Relaxed structures from a DFT study of the reaction C8H17S* + H2 → OctSH + H* at a full inhibitor layer of 1-octanethiol (bound by OctSH → C8H17S* + ½ H2; 5.7 per nm²) on bare Ru(0001)

They can include metastable forms and reference structures, such as a clean host or a free molecule. Learned potentials proposed many of the starting structures, and made any amorphous part.

A slab (C64H137Ru100S8), relaxed in r2SCAN+rVV10 with the first 50 atoms held:
309
Lattice="13.485 0 0 -6.7425 11.6784 0 0 0 35" pbc="T T F"
Ru 0 1.557 6
Ru 2.697 1.557 6
Ru 5.394 1.557 6
Ru 8.091 1.557 6
Ru 10.788 1.557 6
Ru -1.348 3.893 6
Ru 1.348 3.893 6
Ru 4.045 3.893 6
Ru 6.742 3.893 6
Ru 9.44 3.893 6
Ru -2.697 6.228 6
Ru 0 6.228 6
Ru 2.697 6.228 6
Ru 5.394 6.228 6
Ru 8.091 6.228 6
Ru -4.045 8.564 6
Ru -1.348 8.564 6
Ru 1.348 8.564 6
Ru 4.045 8.564 6
Ru 6.742 8.564 6
Ru -5.394 10.9 6
Ru -2.697 10.9 6
Ru 0 10.9 6
Ru 2.697 10.9 6
Ru 5.394 10.9 6
Ru 1.348 0.779 8.126
Ru 4.045 0.779 8.126
Ru 6.742 0.779 8.126
Ru 9.44 0.779 8.126
Ru 12.136 0.779 8.126
Ru 0 3.114 8.126
Ru 2.697 3.114 8.126
Ru 5.394 3.114 8.126
Ru 8.091 3.114 8.126
Ru 10.788 3.114 8.126
Ru -1.348 5.45 8.126
Ru 1.348 5.45 8.126
Ru 4.045 5.45 8.126
Ru 6.742 5.45 8.126
Ru 9.44 5.45 8.126
Ru -2.697 7.786 8.126
Ru 0 7.786 8.126
Ru 2.697 7.786 8.126
Ru 5.394 7.786 8.126
Ru 8.091 7.786 8.126
Ru -4.045 10.121 8.126
Ru -1.348 10.121 8.126
Ru 1.348 10.121 8.126
Ru 4.045 10.121 8.126
Ru 6.742 10.121 8.126
Ru 5.392 1.55 10.243
Ru 2.693 1.554 10.241
Ru 8.092 1.558 10.23
Ru 10.795 1.551 10.247
Ru 1.35 3.905 10.241
Ru 4.045 3.903 10.225
Ru 9.446 3.884 10.229
Ru 0.007 6.233 10.219
Ru 2.689 6.236 10.233
Ru 8.098 6.226 10.238
Ru 4.04 8.569 10.24
Ru -5.396 10.895 10.245
Ru -0.01 10.902 10.237
Ru 5.391 10.91 10.228
Ru -0.001 1.544 10.255
Ru -1.36 3.89 10.252
Ru 6.763 3.895 10.25
Ru -2.683 6.226 10.26
Ru 5.394 6.239 10.255
Ru 1.334 8.542 10.283
Ru -4.044 8.572 10.259
Ru -1.332 8.555 10.288
Ru 6.737 8.566 10.26
Ru -2.709 10.901 10.257
Ru 2.7 10.902 10.27
Ru 1.352 0.803 12.345
Ru 4.08 0.768 12.321
Ru 6.745 0.796 12.294
Ru 9.477 0.776 12.335
Ru 12.125 0.802 12.292
Ru -0.022 3.08 12.276
Ru 5.384 3.127 12.285
Ru 8.113 3.123 12.315
Ru 10.84 3.087 12.303
Ru 2.693 3.152 12.29
Ru 1.406 5.433 12.316
Ru 4.073 5.414 12.293
Ru 6.727 5.468 12.318
Ru 9.432 5.466 12.322
Ru 8.092 7.742 12.312
Ru -2.718 7.772 12.338
Ru 2.742 7.789 12.32
Ru 5.404 7.795 12.327
Ru -4.059 10.098 12.346
Ru -1.343 10.14 12.305
Ru 1.348 10.133 12.3
Ru 6.765 10.141 12.31
Ru 4.065 10.153 12.332
Ru -1.339 5.401 12.354
Ru -0.019 7.827 12.583
H -2.664 4.614 13.338
S 8.028 1.575 14.032
S 2.722 1.696 14.025
S 0.049 6.005 14.042
S 5.429 4.665 14.108
S 3.96 8.658 14.083
S 9.383 6.977 14.173
S -0.18 9.534 14.169
S -5.491 10.449 14.246
H 10.069 4.978 15.348
H 8.311 5.166 15.346
H 4.161 6.219 15.431
H 7.477 8.344 15.388
C 9.256 5.685 15.528
H -1.915 8.566 15.524
H 2.322 9.596 15.526
C 4.534 5.214 15.636
H -1.889 10.327 15.625
H 6.642 0.566 15.683
C 7.258 1.47 15.704
H 6.593 2.338 15.744
H 3.68 4.535 15.72
H -1.067 4.793 15.732
C 3.07 8.818 15.701
C -1.264 9.431 15.676
C 7.469 9.399 15.671
C 2.129 1.826 15.766
H 1.665 2.814 15.827
C -0.522 5.739 15.783
H 2.548 7.865 15.826
H 6.433 9.704 15.831
H 1.352 1.062 15.86
H -1.242 6.541 15.965
H 4.032 2.367 16.63
H 3.673 0.648 16.682
H 1.229 4.854 16.669
H 4.439 10.101 16.747
H 8.882 0.55 16.763
C 8.258 1.449 16.84
C 3.225 1.643 16.798
H 8.935 2.306 16.759
C 0.555 5.699 16.849
H 6.217 5.935 16.75
H 1.173 6.601 16.805
H -4.206 9.167 16.815
H 5.953 4.204 16.896
C 5.436 5.171 16.853
C 9.333 6.304 16.906
H 0.192 8.482 16.939
C 3.959 9.126 16.886
C -0.445 9.373 16.946
C -5.16 9.701 16.89
H -4.909 10.768 16.9
H -3.254 6.93 16.977
H 4.765 8.384 16.951
H 0.238 10.231 16.974
H 8.482 6.975 17.057
H 10.199 4.576 17.868
H 8.448 4.663 18
C 9.363 5.27 18.028
H 4.114 6.33 18.109
H 2.382 9.901 18.137
H 6.776 0.68 18.204
C 7.532 1.477 18.18
C 2.651 1.803 18.203
H 3.902 4.595 18.245
C 4.663 5.381 18.15
C -0.097 5.583 18.226
H 7.267 8.322 18.183
H -1.978 8.507 18.192
C 3.151 9.12 18.181
C -1.309 9.378 18.201
C 7.616 9.364 18.197
H -1.966 10.257 18.192
H 1.831 1.085 18.336
H 6.97 2.417 18.261
H 2.19 2.796 18.287
H -0.714 4.676 18.258
H 2.603 8.17 18.254
H 6.708 9.976 18.27
H -0.794 6.423 18.353
H 4.465 2.36 19.235
H 8.973 0.376 19.343
H 4.131 0.638 19.256
C 3.656 1.624 19.334
H 1.537 4.703 19.332
H 6.281 6.193 19.318
C 8.444 1.337 19.39
H 9.218 2.114 19.358
H 6.162 4.444 19.377
C 5.562 5.364 19.38
C 0.87 5.571 19.403
C 9.5 5.937 19.391
H -3.068 6.543 19.399
H 1.52 6.454 19.358
H 4.794 8.549 19.449
H -4.129 8.935 19.391
C 3.993 9.301 19.436
C -5.009 9.587 19.434
H 4.496 10.276 19.406
H -4.621 10.615 19.427
H 8.673 6.644 19.528
H 0.202 8.507 19.463
C -0.477 9.37 19.475
H 0.171 10.257 19.487
H 10.356 4.266 20.449
H 8.609 4.385 20.589
C 9.532 4.98 20.574
H 6.875 0.682 20.709
C 7.674 1.436 20.699
C 2.993 1.766 20.699
H 7.16 2.407 20.739
H 4.082 4.616 20.746
C 0.135 5.549 20.738
C 4.792 5.452 20.689
H 4.181 6.364 20.695
H 2.652 8.221 20.719
H 7.304 8.322 20.718
H -1.941 8.437 20.743
C 3.172 9.189 20.712
C -1.313 9.338 20.745
C 7.717 9.341 20.73
H 2.379 9.947 20.706
H -2.012 10.185 20.744
H 2.19 1.021 20.785
H 2.496 2.744 20.755
H -0.524 4.67 20.773
H -0.529 6.423 20.791
H 6.848 10.011 20.773
H 4.445 0.648 21.836
H 4.729 2.377 21.823
H 9.03 0.297 21.925
C 8.535 1.277 21.943
C 3.936 1.62 21.885
H 9.339 2.024 21.928
H 6.323 4.538 21.897
H 1.693 4.656 21.931
C 5.688 5.435 21.919
C 9.687 5.71 21.902
H -2.868 6.296 21.885
H 6.377 6.29 21.88
H 1.72 6.406 21.917
C 1.045 5.541 21.958
H 8.872 6.438 22.01
H 0.233 8.532 22.009
H 4.799 8.577 21.983
H -4.075 8.834 21.958
C 3.993 9.323 21.986
C -0.477 9.369 22.016
C -4.927 9.523 21.986
H 0.138 10.279 22.024
H 4.492 10.302 21.999
H -4.495 10.533 21.995
H 10.508 4.061 23.008
H 8.766 4.212 23.131
C 9.697 4.791 23.115
H 6.929 0.674 23.235
C 7.734 1.418 23.23
C 3.215 1.747 23.221
H 7.231 2.393 23.231
C 4.912 5.469 23.229
H 4.268 6.356 23.241
H 2.648 8.193 23.218
H 7.339 8.288 23.248
C 3.16 9.163 23.25
H 2.429 0.984 23.277
H 2.695 2.712 23.253
H 4.234 4.607 23.265
H -0.41 4.708 23.301
C 0.272 5.566 23.27
H -0.367 6.458 23.289
H -1.918 8.397 23.275
C -1.316 9.314 23.285
C 7.766 9.299 23.267
H 2.362 9.915 23.254
H 6.909 9.982 23.285
H -2.038 10.14 23.275
H 4.644 0.652 24.433
C 4.14 1.623 24.423
H 4.916 2.393 24.401
C 9.853 5.55 24.425
H -2.692 6.109 24.442
H 9.069 0.297 24.52
C 8.581 1.275 24.486
H 9.367 2.034 24.515
H 6.458 4.584 24.469
H 1.79 4.651 24.521
C 5.814 5.469 24.454
C 1.172 5.552 24.499
H 6.467 6.346 24.458
H 1.849 6.41 24.501
C 3.979 9.269 24.527
C -4.887 9.48 24.529
H 9.039 6.267 24.557
H 0.226 8.539 24.6
H 4.763 8.507 24.555
H -4.05 8.779 24.551
C -0.484 9.37 24.558
H 4.469 10.244 24.597
H 0.095 10.296 24.609
H -4.47 10.489 24.582
H 9.847 4.879 25.286
H 7.981 1.379 25.392
H 3.596 1.724 25.363
H 5.238 5.478 25.382
H 0.592 5.582 25.423
H 3.358 9.144 25.417
H 8.003 9.319 25.431
H -1.111 9.32 25.451
